{"compound": "Br⁺ fragment ion production via e⁻ + InBr₂ → InBr + Br⁺ + 2e⁻ in the gas phase", "method": "ωB97M-V//ωB97X-D3(BJ)", "remark": "not checked against measurements", "thermochemical threshold energy at 0 K [eV]": 13.10}
{"compound": "gas-phase dissociative electron attachment e⁻ + SeH(tBu) → Se(tBu) + H⁻", "method": "CCSD(T)//ωB97X-D3(BJ)", "remark": "not checked against measurements", "thermochemical threshold energy at 0 K [eV]": 2.52}
{"compound": "the gas-phase dissociative ionization e⁻ + MoO2H → MoO2 + H⁺ + 2 e⁻", "method": "PBE0-D3(BJ)//ωB97X-D3(BJ)", "remark": "not checked against measurements", "thermochemical threshold energy at 0 K [eV]": 16.56}
{"compound": "SiCl₂⁻ formation through loss of neutral NCO in DEA to gaseous SiCl₂(NCO)", "method": "CCSD(T)//ωB97X-D3(BJ)", "remark": "not checked against measurements", "thermochemical threshold energy at 0 K [eV]": 1.97}
{"compound": "the gas-phase dissociative ionization e⁻ + Zn(OH) → Zn + OH⁺ + 2 e⁻", "method": "ωB97M-V//ωB97X-D3(BJ)", "remark": "not checked against measurements", "thermochemical threshold energy at 0 K [eV]": 14.72}
{"compound": "the gas-phase dissociative ionization e⁻ + ZnCl(OtBu) → ZnCl⁺ + OtBu + 2 e⁻", "method": "B2GP-PLYP-D3(BJ)//ωB97X-D3(BJ)", "remark": "not checked against measurements", "thermochemical threshold energy at 0 K [eV]": 12.62}
{"compound": "gas-phase EI fragmentation MoBr₃ + e⁻ → [MoBr₂]⁺ + Br + 2e⁻", "method": "r²SCAN-D4//ωB97X-D3(BJ)", "remark": "not checked against measurements", "thermochemical threshold energy at 0 K [eV]": 11.73}
{"compound": "the gas-phase dissociative ionization e⁻ + InMe2(OMe) → InMe(OMe) + CH3⁺ + 2 e⁻", "method": "CCSD(T)//ωB97X-D3(BJ)", "remark": "not checked against measurements", "thermochemical threshold energy at 0 K [eV]": 12.46}
{"compound": "gas-phase dissociative electron attachment e⁻ + Hf(OMe)3(SMe) → Hf(OMe)2(SMe) + OCH3⁻", "method": "B2GP-PLYP-D3(BJ)//ωB97X-D3(BJ)", "remark": "not checked against measurements", "thermochemical threshold energy at 0 K [eV]": 3.79}
{"compound": "gas-phase dissociative electron attachment e⁻ + Si(SiMe3)F3 → SiF3⁻ + SiMe3", "method": "ωB97M-V//ωB97X-D3(BJ)", "remark": "not checked against measurements", "thermochemical threshold energy at 0 K [eV]": 1.29}
{"compound": "the gas-phase dissociative ionization e⁻ + GeMe3(NHtBu) → GeMe3 + NHtBu⁺ (rearranged) + 2 e⁻", "method": "PBE0-D3(BJ)//ωB97X-D3(BJ)", "remark": "not checked against measurements", "thermochemical threshold energy at 0 K [eV]": 8.31}
{"compound": "gas-phase dissociative ionization e⁻ + nPrCHO → CH3CH2CH2CO⁺ + H + 2 e⁻", "system": "parent molecule: butanal", "method": "CCSD(T)//ωB97X-D3(BJ)", "thermochemical threshold energy at 0 K [eV]": 10.39}
{"compound": "gas-phase dissociative electron attachment e⁻ + NEt → CH3CHN + H⁻", "system": "parent molecule: ethylnitrene", "method": "B2GP-PLYP-D3(BJ)//ωB97X-D3(BJ)", "remark": "not checked against measurements", "thermochemical threshold energy at 0 K [eV]": 0.74}
{"compound": "the gas-phase dissociative ionization e⁻ + WF5(NCO) → WF5⁺ + NCO + 2 e⁻", "method": "ωB97M-V//ωB97X-D3(BJ)", "remark": "not checked against measurements", "thermochemical threshold energy at 0 K [eV]": 12.73}
{"compound": "the gas-phase dissociative ionization e⁻ + GaH2(NEtMe) → GaH(NEtMe) + H⁺ + 2 e⁻", "method": "ωB97M-V//ωB97X-D3(BJ)", "remark": "not checked against measurements", "thermochemical threshold energy at 0 K [eV]": 16.93}
{"compound": "gas-phase dissociative ionization e⁻ + SiMe(OEt) → SiMe + OEt⁺ (rearranged) + 2 e⁻", "method": "r²SCAN-D4//ωB97X-D3(BJ)", "remark": "not checked against measurements", "thermochemical threshold energy at 0 K [eV]": 10.88}